Calculated properties

DFT (PBEsol) gives the neutral point defect Pb_Cd in rhombohedral PbCdTe2 (R-3m) (supercell size: 28 atoms, reference: pure elements) a formation energy E_f of -0.2 eV.

PBE+D3(BJ) predicts that cubic Cs3TeH (Pm-3m) has a theoretical band gap of 2.3 eV.

PBE+D4 predicts that the (010) surface of Au2S3 (Fdd2) (10.6 Å film) has an electron affinity of 4.9 eV.

CHGNet 0.3.0 (machine-learned potential) predicts that a (101) slab of tetragonal SrCo2As2 (I4/mmm) (11.3 Å thick film) has a surface formation energy of 0.7 J/m².

DFT (PBEsol) gives a (010) slab of monoclinic LiAgCo2O4 (C2/m) (5.7 Å thick film) a surface formation energy of 1.4 J/m².

DFT (PBEsol) gives the point defect Ni_Co in tetragonal TiTaRuCo (P4mm) (12.5% Ni doping) a density of states within about 0.4 eV of the Fermi energy of 0.858 states/eV per atom, an electron spin polarization in an energy window around EF of 5.19 %, a net spin magnetization integrated over the cell of 5.772 μB and a largest atomic spin magnetic moment of 0.921 μB.

DFT (PBEsol) predicts that rhombohedral RbLuF4 (R-3m) (remark: doubtful) has a theoretical maximum gap around the Fermi energy of 6.960 eV and a theoretical HOMO-LUMO gap of 6.960 eV.

r2SCAN+rVV10 gives the point defect Cu_Zn (site 1 of 2) in tarbuttite (HZn2PO5) (on 1 of 8 sublattice sites) a theoretical maximum gap around the Fermi energy of 1.859 eV and a theoretical HOMO-LUMO gap of 1.459 eV.

HSE06 hybrid DFT predicts that a (0001)-cut slab of Ba3GaN3 (≈8-Å-thick layer with the outermost Ga substituted by Al, indices in the ordered crystal's lattice basis) has a theoretical Eg (direct) of 1.548 eV.

DFT (PBE) gives a (0001) slab of t-Te (6.0 Å thick film) a surface formation energy of 0.2 J/m².

DFT (PBEsol) gives tetragonal CdAs2 (I4122) a lattice parameter a of 7.958 Å and a unit cell dimension c of 4.674 Å. Measurements on it find a = 7.95, c = 4.67 Å (powder, X-ray diffraction).

DFT-LDA gives the point defect Sb_Pb in rock-salt PbTe (Fm-3m) (25% Sb doping) a theoretical HOMO-LUMO gap of 0.000 eV.

DFT (PBEsol) gives a (100) slab of orthorhombic Si2CGe (Pmn21) (10.0 Å thick film) a theoretical band gap of 0.4 eV.

r2SCAN meta-GGA predicts that the neutral point defect Ta_Nb in rhombohedral TaNbC2 (R-3m) (simulation box of 28 atoms) has a density of states within about 0.4 eV of the Fermi energy of 0.315 states/eV per atom.

DFT (PBEsol) gives trigonal Cu2InGaO4 (P-3m1) a lattice parameter a of 3.138 Å, a unit cell dimension c of 11.54 Å, a mass density of 6.338 g/cm^3, a mean nearest-neighbour distance of 1.899 Å and a minimum interatomic distance of 1.833 Å.

r2SCAN meta-GGA gives a (111) slab of cubic NaTh3 (Pm-3m) (14.3 Å thick film) a surface formation energy of 0.8 J/m².

r2SCAN meta-GGA gives a (11-20) slab of rhombohedral ZrSiC2 (R3m) (6.6 Å thick film) a surface formation energy of 1.4 J/m².

MACE-MPA-0 (machine-learned potential) predicts that the point defect As_S in tetragonal Zn2SeS (P-4m2) (on 1 of 8 sublattice sites) has a substitution energy E_sub of 1.7 eV.

DFT (PBEsol) gives the point defect Cd_Al in trigonal GaAlP2 (P3m1) (on 1 of 9 sublattice sites) a lattice parameter a of 3.859 Å, a unit cell dimension c of 6.355 Å, an average bond length at the dopant site (4 nearest neighbors) of 2.489 Å and a relative variation of the volume per atom of 0.912 %.

DFT (PBE) gives the neutral point defect Ti_i in tetragonal BaTiO3 (40-atom supercell at -1% equibiaxial strain parallel to (001), pure elements as reservoirs) a formation energy E_f of 3.8 eV.

DFT-LDA predicts that a (11-20) slab of rhombohedral Ga3AlPAs3 (R3m) (7.9 Å thick film) has an ionization potential (IP) of 5.2 eV.

DFT (PBE) gives a (100) slab of monoclinic RuPdGe2 (P21) (9.8 Å thick film) an ionization potential (IP) of 4.4 eV.

DFT (PBEsol) predicts that a neutral H interstitial in BaCaGa4O8 (Imm2) (28-atom cell) has a maximum change in position of a host atom of 0.460 Å.

DFT (PBEsol) gives a (001) slab of monoclinic RuNiGe2 (P21) (9.5 Å thick film) a surface formation energy of 2.2 J/m².

DFT (PBE) gives the (11-20) surface of NaCu4Sb2 (R-3m) (4.3 Å film) a density of states within about 0.2 eV of the Fermi energy of 0.359 states/eV per atom.

MEAM (force field) gives a (110) slab of tetragonal CoNi2Al3 (P4/mmm) (4.0 Å thick film) a surface formation energy of 1.5 J/m².

DFT-LDA predicts that a two-dimensional structure of monoclinic HfSnS2Se2 (Pm) (1 monolayer) (remark: doubtful) has a work function of 6.0 eV.

PW91 predicts that a (11-20) slab of rhombohedral InGaPAs (R3m) (4.1 Å thick film) has an electron affinity of 3.5 eV.

DFT (PBEsol) gives tetragonal CsPbBrCl2 (P4/mmm) a polycrystalline shear wave velocity of 1.477 km/s and a Debye temperature derived from elastic moduli of 147.6 K.

SevenNet-0 (machine-learned potential) predicts that CoPtNi (P3m1) has a bulk modulus K of 246 GPa.

DFT (PBE) gives InAg3 (I4/mmm) a density of states within about 0.2 eV of the Fermi energy of 0.311 states/eV per atom and an avg. Fermi velocity vF of 11.55 10⁵ m/s.

DFT (PBEsol) predicts that a (0001)-cut slab of Si3N4 (approximately 7 Å thick, with Sb on the outermost N sites) has a mean nearest-neighbour distance of 1.794 Å, a z_max − z_min of the atomic positions of 8.579 Å and a substituent–host nearest-neighbor distance in the film of 2.903 Å.